formula	space group	case	method	remark	result	experiment
orthorhombic SrHfO3(001) slab	Pnma, no. 62	5.7 Å film	r2SCAN meta-GGA	-	IP 5.46 eV	-
lithium zinc phosphide (LiZnP)	-	slab model of the (110) surface, about 8 Å thick	HSE06@PBE	-	calculated band gap 2.04 eV	-
MnP-type NiSi(001) slab	Pnma, no. 62	8.3 Å film	r2SCAN meta-GGA	-	work function 4.49 eV	NiSi (Pnma): work function 4.84 eV
monoclinic niobium vanadium oxide (NbVO5)	Cm, no. 8	(010) slab, 5.5 Å film	PBE0+D3(BJ)-ATM	-	calculated direct band gap 4.230 eV	-
sylvanite (AuAgTe4)	-	neutral antisite Ag on the Au sublattice, 24-atom cell, from the pure elements	PET-OMAD-S (machine-learned potential)	-	formation enthalpy 0.30 eV	-
orthorhombic hafnium titanium silicide (HfTiSi4)	F222, no. 22	(110) slab, 4.3 Å film	r2SCAN meta-GGA	-	specific surface energy 1.92 J/m^2	-
Mn3Ge	P63/mmc	(0001) surface, 8.2 Å film	DFT (PBEsol)	-	net magnetization 1.25 μB/atom	-
tetragonal LaAgAl3 intermetallic	I4mm, no. 107	Sn-for-Al substitution (5-fold site), 1 in 27	r²SCAN+D3(BJ)	-	near-Fermi-level density of states (DOS, window half-width ≈ 0.4 eV) 0.271 states/eV per atom	-
K2Be2AsP	P-6m2	(11-20) surface, 5.7 Å film	HSE06@PBE	-	calculated band gap 2.17 eV	-
A-type La2O3(0001) slab	-	6.2 Å film	TPSS	-	specific surface energy 0.67 J/m^2	-
trigonal magnesium zinc sulfide (MgZn2S3)	P3m1, no. 156	(11-20) slab, 7.7 Å film	HSE06 hybrid DFT	-	calculated band gap 3.90 eV	-
4H-Ge	P63/mmc	neutral Ge vacancy (site 2 of 2), 72-atom cell, from the pure elements	r²SCAN+rVV10	doubtful: it includes the strain energy of another functional's geometry	formation enthalpy 2.58 eV	-
monoclinic hafnium zirconium oxide (HfZrO4)	P2_1/c, no. 14	-	DFT-LDA	-	hole effective mass mh* harmonically averaged over directions 2.048 mₑ	-
vacancy-ordered double perovskite Cs2TeI6(111) slab	-	6.7 Å film	DFT (PBEsol)	-	conduction band minimum below the vacuum level 4.16 eV	-
monoclinic Sc4FeCo3Rh4 intermetallic	P2/m, no. 10	-	DFT (PBE)	-	ρ 7.501 g/cc; ⟨dNN⟩ 2.589 angstrom; lattice parameter a 4.811 angstrom; cell parameter along the b axis 5.306 angstrom; cell length c 7.148 angstrom; conventional-cell β 91.23 degrees	-
monoclinic BiNbS2Se2	Pm, no. 6	freestanding sheet, 2 layers	DFT-LDA	doubtful	conduction band minimum below the vacuum level 5.56 eV	-
monoclinic Si5GeN8	Pm, no. 6	neutral interstitial Ge, 28-atom cell, from the pure elements	DFT (PBEsol)	-	formation enthalpy 5.22 eV	-
monoclinic SnSi7C8	Cm, no. 8	-	DFT (PBE)	-	lattice parameter a 21.43 angstrom; cell parameter along the b axis 3.159 angstrom; cell length c 5.479 angstrom; conventional-cell β 104.8 degrees	-
orthorhombic indium gallium aluminum antimonide (InGaAlSb3)	Imm2, no. 44	(010) slab, 6.7 Å film	DFT-LDA	doubtful: it includes the strain energy of another functional's geometry	specific surface energy 0.66 J/m^2	-
rhombohedral zirconium carbide (Zr3C2)	R-3c, no. 167	neutral vacancy on the C sublattice, 30-atom cell	DFT (PBEsol)	-	near-Fermi-level density of states (DOS, window half-width ≈ 0.4 eV) 0.653 states/eV per atom	-
rhombohedral gallium aluminum phosphide (GaAlP2)	R3m, no. 160	(11-20) slab, 5.8 Å film	r2SCAN meta-GGA	-	conduction band minimum below the vacuum level 5.03 eV	-
monoclinic WMoS2Se2	Pm, no. 6	-	r²SCAN+rVV10	-	hole effective mass mh* harmonically averaged over directions 0.796 mₑ	-
GeO2	-	(001) film, about 9 Å thick	optB88-vdW	-	IP 7.28 eV	-
trigonal hafnium titanium nitride (HfTi2N3)	P-3m1, no. 164	(10-10) slab, 10.7 Å film	DFT (PBE)	-	⟨dNN⟩ 2.060 angstrom; slab thickness d between the centres of the outermost atoms 9.482 angstrom; minimum interatomic distance 1.963 angstrom	-